crystal & space group & theory & remark & Cd$_2$HgSe$_2$Te–Cd$_2$HgSe$_2$S mixing energy (Cm endmembers as reference) [meV atom⁻¹] \\
\hline
monoclinic Hg$_2$Cd$_4$Se$_4$TeS & Cm & revTPSS & doubtful: it includes the strain energy of another functional's geometry & 3.052 \\